Calculated properties

[DFT-HSE06] cubic dysprosium(III) oxide, sodium dopant on a dysprosium site (Na_Dy), site 8a, first coordination shell 6 × O, average site–O distance 2.28 Å: nearest-neighbour distance dNN of Na (neighbour: O), charge -2 = 2.42 Å, Na displacement from the ideal lattice site, charge state -2 = 0.02 Å